an extra La atom in borosilicate glass with four B to 15 Si, mean over cells' lowest sites; HSE06 on r2SCAN geometries (remark: not checked against measurements; the glass is a bond-switching model); transition level above valence band (+3/+1) 3.07 eV; transition level above valence band (+1/0) 5.70 eV
α-cristobalite SiO2(101) with 4.9 single silanols per nm², reaction Zn-O-H* + GaMe3 → Zn-O-GaMe2* + CH4 (next cycle's ligand exchange; following O-H* + ZnMe2 → O-ZnMe* + CH4 and then O-ZnMe* + H2O → O-Zn(OH)* + CH4; the grafted Zn is bonded to one O and one OH of the surface), 1.63 nm² cell; HSE06-D3(BJ)//r2SCAN+rVV10 with a ωB97M-V cluster correction (remark: not checked against measurements); adsorption energy before reaction (negative if bound) -1.14 eV; reaction energy (from the separated reactants to the separated products) -1.24 eV; reaction energy (from the separated reactants to the adsorbed products, before desorption) -1.33 eV; desorption energy of the gaseous product 0.10 eV
amorphous Zr2Al2O7, reaction Zr-O + HBr → Zr-Br + H-O of one molecule with one Zr-O bond, at one 2.15 Å bond picked for a low transition state, with the attacked Zr bonded to 7 O, and the leaving O to 2 Al and 1 Zr at angles of 103° and 129° to the bond; r2SCAN+rVV10 (remark: a learned potential made the glass; other bonds change too; the molecule splits at another bond first; the attacked bond doesn't fully break); zero-point correction to the reaction energy (from the free gas and the empty glass) 0.18 eV
wurtzite GaN (P63mc, hexagonal), Cd on the Ga site, charge 0, spin 1/2, about Cs symmetry, nucleus: Cd with 4 N at 2.14 to 2.26 Å, part of the defect, 2.26 Å from the atom with the most spin; r2SCAN on HSE06 geometries; net spin on the atom (in its Voronoi cell) 0.033 electrons
Al/Zn(0001) (single adatom, B step, triangular microfacet); PBEsol (remark: the same calculation in r2SCAN+rVV10 missed its lab check on barriers; the adatom is metastable, as it's lower once it enters or rearranges the surface); hopping barrier along the step's foot 0.199 eV; barrier for descending the step by a hop, from its upper edge 0.500 eV
(111) face of β-PbF2, reaction Pb(CH3)* + F* + Al(CH3)3(g) → Pb(CH3)2* + AlF(CH3)2(g) at a top Pb atom (originally bonded to 7 F), simulation cell with a 1.35 nm² cross-section parallel to the surface; rev-vdW-DF2//r2SCAN+rVV10 (remark: not checked against measurements; may include a rearrangement of the surface); reaction energy of the ligand's uptake -0.28 eV
amorphous GeO2, one NH3 molecule, at one cell's bottleneck, centred 2.81 Å from the nearest atom of the undisturbed glass, closest contact H to O 2.24 Å, at the transition state; r2SCAN+rVV10 (remark: a learned potential made the glass; one of the path's saddles is unconfirmed, so the barrier may be too low; a lower path may be missing); harmonic wavenumber of the guest with the glass held still (highest mode) 3590 cm-1; harmonic wavenumber of the guest with the glass held still (2nd highest mode) 3560 cm-1; harmonic wavenumber of the guest with the glass held still (3rd highest mode) 3440 cm-1; harmonic wavenumber of the guest with the glass held still (4th highest mode) 1650 cm-1; harmonic wavenumber of the guest with the glass held still (5th highest mode) 1640 cm-1; harmonic wavenumber of the guest with the glass held still (6th highest mode) 1020 cm-1
monoclinic HfO2 (P21/c), F on O's site next to Zr on Hf's site, charge 0, spin 1/2, on the O site with 3 Hf at a mean 2.08 Å, about C1 symmetry, nucleus: Zr with 6 O at 2.13 to 2.27 Å and 1 F at 2.22 Å, part of the defect and with the most spin; HSE06; net spin on the atom (in its Voronoi cell) 0.533 electrons; net s spin on the atom (in its PAW sphere) 0.042 electrons; net p spin on the atom (in its PAW sphere) -0.001 electrons; net d spin on the atom (in its PAW sphere) 0.408 electrons; net f spin on the atom (in its PAW sphere) 0.001 electrons